{"formula": "SiH3 on the CH3-modified CoSi2(111) slab (silicon termination, initial CH3 surface density 5.4 per nm²)", "case": "1.12 nm² of surface per periodic cell", "xc": "rev-vdW-DF2", "remark": "the surface itself rearranges", "shortest bond from adsorbate Si to surface Co [Å]": 2.21, "shortest bond from adsorbate Si to surface Si [Å]": 2.51, "shortest bond from adsorbate H to surface Si [Å]": 1.71, "longest Si-H bond length within the adsorbate [Å]": 1.72}